We ran transition-state theory on rev-vdW-DF2//r2SCAN+rVV10 on the reaction O-[C5H13O2Si]* + Hf(OtBu)4 → O-Hf(OtBu)3* + [C5H13O2Si]OtBu (Hf(OtBu)4 = tetrakis(tert-butoxo)hafnium) at a full inhibitor layer of trimethoxy(propyl)silane (bound by Si(nPr)(OMe)3 + H* → SiC5H13O2* + CH4O; 2.8 per nm²), less one molecule per cell, on a-SiO2 with a surface OH coverage of 4.1 per nm² (supercell area 1.45 nm², p_gas = 10 Pa) (remark: not checked against measurements; an unconfirmed saddle; crowded by its periodic images; one patch of a glass that a learned potential made; the slab has a lower form; with estimated vibrations) and found that its log10 of the rate constant of the reaction from the adsorbed state in s⁻¹ (250 °C) is -17.3.

When the reaction [C7H5O]* + Mo(CO)6 → [C7H5O]Mo(CO)5* + CO at a full inhibitor layer of benzaldehyde (bound by benzaldehyde → C7H5O* + ½ H2; 2.0 per nm²) on bare W(110) (1.48 nm² cell, gas at 10 Pa) is calculated with transition-state theory on rev-vdW-DF2//r2SCAN+rVV10 (remark: not checked against measurements; with estimated vibrations), the log10 of the rate constant of the reaction from the adsorbed state in s⁻¹ (250 °C) is -0.3.

We ran transition-state theory on optB88-vdW//r2SCAN+rVV10 on the reaction Hthd → thd* + H* (by O-H scission, opening one of the surface's Si-N bonds; Hthd = 2,2,6,6-tetramethyl-3,5-heptanedione (enol)) on a-Si3N4 with an areal density of 4.3 per nm² for NH2 and 4.3 per nm² for NH (supercell area 2.33 nm², p_gas = 10 Pa) (remark: r2SCAN+rVV10 missed its lab check on sticking probabilities; its edge-sharing tetrahedra may be unusually reactive; one patch of a glass that a learned potential made; the slab has a lower form; with estimated vibrations) and found that its log10 of the rate constant of the reaction from the adsorbed state in s⁻¹ (250 °C) is 6.8.

When the reaction O-[C4H12NSi]* + HfCpCl3 → O-Hf(C5H5)Cl2* + [C4H12NSi]Cl (HfCpCl3 = trichloro(cyclopentadienyl)hafnium) at a full inhibitor layer of bis(dimethylamino)dimethylsilane (bound by SiMe2(NMe2)2 + H* → SiC4H12N* + C2H7N; 1.7 per nm²), less one molecule per cell, on a-HfO2 with a surface OH coverage of 6.7 per nm² (supercell area 1.19 nm², p_gas = 10 Pa) is calculated with transition-state theory on HSE06-D3(BJ)//r2SCAN+rVV10 (remark: not checked against measurements; one patch of a glass that a learned potential made; with estimated vibrations), the log10 of the rate constant of the reaction from the adsorbed state in s⁻¹ (250 °C) is -12.6.

When the reaction O-H* + Ru(tmm)(CO)3 → O-Ru(CO)3(tmm·H)* (Ru(tmm)(CO)3 = tricarbonyl(trimethylenemethane)ruthenium) at a full inhibitor layer of aniline (bound by aniline + OH* → C6H6N* + H2O; 4.5 per nm²) on amorphous Al2O3 with 7.2 OH per nm² (1.11 nm² cell, gas at 10 Pa) is calculated with transition-state theory on rev-vdW-DF2//r2SCAN+rVV10 (remark: not checked against measurements; from a constrained structure, not a true saddle; one patch of a glass that a learned potential made; the slab has a lower form; with estimated vibrations), the log10 of the rate constant of the reaction from the adsorbed state in s⁻¹ (250 °C) is -70.5.

When the reaction [C4H11O3P]* + Ru(tmm)(CO)3 → [C4H11O3P]Ru(tmm)(CO)2* + CO (Ru(tmm)(CO)3 = tricarbonyl(trimethylenemethane)ruthenium) at a full inhibitor layer of butylphosphonic acid (bound by BuPO3H2 → PC4H10O3* + ½ H2; 5.7 per nm²) on Ru (0001), bare (supercell area 1.57 nm², p_gas = 10 Pa) is calculated with transition-state theory on rev-vdW-DF2//r2SCAN+rVV10 (remark: not checked against measurements; from a constrained structure, not a true saddle; the reference layer relaxed to a lower form; with estimated vibrations), the log10 of the rate constant of the reaction from the adsorbed state in s⁻¹ (250 °C) is -51.9.